{"formula": "Ba(PF6)F", "sg": "P-1", "xc": "DFT-r2SCAN", "energy above the convex hull [meV/atom]": 0.0, "cohesive energy Ec [eV per atom]": 4.63, "ρ [g/cc]": 4.14}
{"formula": "Ca2AlTiSi2O9F", "sg": "P1, triclinic", "case": "calculated at 600 K", "xc": "DFT-r2SCAN", "lattice contribution to the thermal conductivity along a within one grain of size 100 nm [W/(m·K)]": 2.6, "intragranular κ_lat along the b axis (grain size 100 nm) [W/(m·K)]": 2.4, "κL along c in a single 100 nm grain [W/(m·K)]": 1.7}
{"formula": "1T-Gd2CCl2", "case": "calculated at 600 K", "xc": "r2SCAN+rVV10", "50% thermal conductivity accumulation frequency [cm-1]": 49, "90% thermal conductivity accumulation frequency [cm-1]": 166}
{"formula": "AuTeI", "sg": "P21/c", "xc": "r2SCAN+SOC", "remark": "The undoped crystal's own electrons and holes change the coefficient by 10 μV/K or more up to 10¹⁸ per cm³ at 600 K and up to 10¹⁹ at 900 K, and the second set's often at heavier doping and lower temperature too. Those values hang on the gap, and on giving electrons and holes the same relaxation time. r2SCAN usually makes a gap too narrow. HSE06 gives these bands a gap of 1.15 eV", "intrinsic electrical conductivity divided by the relaxation time at 600 K [×10¹⁸ per Ω m s]": 0.0024, "intrinsic electrical conductivity divided by the relaxation time at 900 K [×10¹⁸ per Ω m s]": 0.065}
{"formula": "Ba2Mn(BO3)2", "sg": "R-3m, rhombohedral", "xc": "r2SCAN+U", "heat capacity per unit mass at constant volume and 298 K [J g⁻¹ K⁻¹]": 0.432}
{"formula": "Ca2MnInO5", "sg": "P21, monoclinic", "case": "calculated at 300 K", "xc": "r2SCAN+U", "κ-weighted median phonon group velocity for transport along the least conductive direction [km s⁻¹]": 1.9, "median τ of heat-carrying phonons along the direction of lowest κ [ps]": 3.9}
{"formula": "Al6C3N2", "sg": "R-3m, rhombohedral", "case": "calculated at 600 K", "xc": "DFT-r2SCAN", "50% thermal conductivity accumulation frequency [cm-1]": 173, "90% thermal conductivity accumulation frequency [cm-1]": 380}
{"formula": "ZnIn2Te4", "sg": "I-42m, tetragonal", "xc": "DFT-HSE06", "electronic dielectric constant": 8.30, "n": 2.88, "optical anisotropy Δn": 0.005, "normal-incidence reflectance below the band gap": 0.235, "electronic dipole polarizability [Å³ per formula unit]": 39.8}